## ordered Mg₀.₅Cd₀.₅Te (No. 115), -2.4% uniaxial strain along [001]
PBE+D3(BJ) results
lowest optical phonon frequency at Γ (imaginary shown as negative): 37.19 cm-1

## Be₃HgS₂Te₂ (No. 156)
PET-OMat-S (machine-learned potential) results
lowest optical phonon frequency at Γ (imaginary shown as negative): 22.48 cm-1

## Ge3Hf3N8 (R3)
PET-OMAD-S (machine-learned potential) results
lowest optical phonon frequency at Γ (imaginary shown as negative): 59.08 cm-1

## B₂NP (No. 156), +1% biaxial strain in the (11-20) plane
PBE results
lowest optical phonon frequency at Γ (imaginary shown as negative): 278.6 cm-1

## hcp Cu (P63/mmc), +3% uniaxial strain along [11-20]
LDA results
lowest optical phonon frequency at Γ (imaginary shown as negative): 107.5 cm-1

## SnGa₃ (No. 8)
MACE-MPA-0 (machine-learned potential) results
lowest optical phonon frequency at Γ (imaginary shown as negative): 45.00 cm-1

## La₂O₃ (No. 164), +2.4% biaxial strain in the (10-10) plane
LDA results
lowest optical phonon frequency at Γ (imaginary shown as negative): 104.0 cm-1

## ordered Ge₀.₈₇₅Sn₀.₁₂₅ (No. 156)
PBE results
lowest optical phonon frequency at Γ (imaginary shown as negative): 40.37 cm-1

## Au₃CsO₂ (No. 164), -0.75% biaxial strain in the (10-10) plane
PBE results
lowest optical phonon frequency at Γ (imaginary shown as negative): 20.19 cm-1
average electronic part of the relative permittivity: 4.228
direction-averaged n(0): 2.056

## Ru₂LaKO₆ (No. 38)
r2SCAN results
lowest optical phonon frequency at Γ (imaginary shown as negative): 107.3 cm-1

## GaBNAs (No. 187), -1% uniaxial strain along [11-20]
LDA results
lowest optical phonon frequency at Γ (imaginary shown as negative): 33.33 cm-1

## ordered Sn₀.₅Si₀.₅O₂ (No. 65), -2% biaxial strain in the (001) plane
r2SCAN results
lowest optical phonon frequency at Γ (imaginary shown as negative): 136.2 cm-1
average electronic part of the relative permittivity: 3.698